Computed values

crystal & system & method & remark & result \\
\hline
clean (0001) surface of ruthenium & reaction MoO2(acac)2 → MoO(acac)2* + O* (MoO2(acac)2 = bis(acetylacetonato)dioxomolybdenum), 1.57 nm² supercell & r2SCAN+rVV10 & this method missed its lab check on barriers; an unconfirmed saddle & TS energy relative to separated reactants -3.73 eV \\
amorphous MoO3 surface bearing 4.1 OH groups per square nanometer, a model of the native oxide on Mo metal & reaction O-[C6H11]* + Ru(EtCp)2 → O-Ru(EtCp)* + [C6H11]EtCp (Ru(EtCp)2 = bis(ethylcyclopentadienyl)ruthenium) at a full inhibitor layer of 3-hexyne (bound by hexyne + H* → C6H11*; 2.7 per nm²), less one molecule per cell,, 1.46 nm² supercell & HSE06-D3(BJ)//r2SCAN+rVV10 & not checked against measurements; one patch of a glass that a learned potential made & TS energy relative to separated reactants 3.47 eV; activation energy from the adsorbed state 4.32 eV; ΔE_rxn (separated reactants → adsorbed products) 1.67 eV; overall reaction energy, separated reactants to separated products 1.26 eV \\
amorphous HfO2 with 6.7 OH per nm² & reaction O-H* + Hf(NMe2)4 → O-Hf(NMe2)3* + HNMe2 (Hf(NMe2)4 = tetrakis(dimethylamido)hafnium) at a full inhibitor layer of 1-octanethiol (bound by OctSH + OH* → C8H17S* + H2O; 4.2 per nm²), 1.19 nm² cell & r2SCAN+rVV10 & not checked against measurements; from a constrained structure, not a true saddle; one patch of a glass that a learned potential made & TS energy relative to separated reactants 4.24 eV; activation energy from the adsorbed state 4.90 eV; transition-state energy difference between the inhibited and uninhibited surfaces (inhibited − uninhibited, each at its best site) 6.29 eV \\
amorphous SiO2 with 4.1 OH per nm² & reaction Ru(tmm)(CO)3 → Ru(tmm)(CO)2* + CO (Ru(tmm)(CO)3 = tricarbonyl(trimethylenemethane)ruthenium) at a full inhibitor layer of phenylphosphonic acid (bound by PhPO3H2 + OH* → PC6H6O3* + H2O; 3.4 per nm²), less one molecule per cell,, 1.45 nm² cell & rev-vdW-DF2//r2SCAN+rVV10 & not checked against measurements; a higher saddle may lie on the way; from a constrained structure, not a true saddle; one patch of a glass that a learned potential made; the constraint may raise the top; the slab has a lower form & TS energy relative to separated reactants 2.79 eV; activation energy from the adsorbed state 3.53 eV; transition-state energy difference between the inhibited and uninhibited surfaces (inhibited − uninhibited, each at its best site) 1.70 eV \\